Computed values

Q: What does LDA give for Co1 Ga8 Y2 in Cmmm?
A: The lattice constant a is 5.825 Å, the lattice constant b is 5.840 Å and the lattice constant c is 10.85 Å.